Calculated properties

We ran PET-OMat-S (machine-learned potential) on Ge2Au2Te5 in P-3m1 (P-3m1 order with 0% unlike pairs) (remark: doubtful: it includes the strain energy of another functional's geometry) and found that its E_rel (reference: P3̄m1 ordering, 29% unlike pairs) is 1.906 meV atom⁻¹.